pristine GaN(10-10), surface N atom (bonded to 3 Ga, and to Al of the adsorbate; 0.1 Å above the adsorbate-free surface's top heavy atom; one of 2 alike) beside reacted AlMe3 (split into CH3Al (on Ga and N) and 2 × CH3 (on Ga)), adsorbate coverage of 1.01 per nm² | PBEsol ΔSCF on r2SCAN+rVV10 geometries (remark: its lab check passed, but had no case like this; other products may be lower) | EB(N 1s) (adsorbate-free surface E_vac = 0, calibrated to one experimental line) 401.91 eV | nitrogen 1s core-electron binding energy shift (ΔCEBE) from the same level in the substrate -0.17 eV
β-Si3N4(0001) surface with 6.0 NH2 and 6.0 NH groups per nm², surface N atom (bonded to H and Si, and to W of the adsorbate; accepting an H bond from N, donating an H bond to N; level with the adsorbate-free surface's top heavy atom) beside the adsorbed product of the step N-W(NtBu)2(NMe2)* + NH3 → N-W(NtBu)2(NH2)* + HNMe2 (earlier: W(NtBu)2(NMe2)2 binds at N-H and loses NMe2 as HNMe2), adsorbate coverage of 0.67 per nm² | HSE06 ΔSCF on r2SCAN+rVV10 geometries (remark: its lab check passed, but had no case like this; the product may have lower forms) | EB(N 1s) (adsorbate-free surface E_vac = 0, calibrated to one experimental line) 401.05 eV | nitrogen 1s core-electron binding energy shift (ΔCEBE) from the same level in the substrate 0.61 eV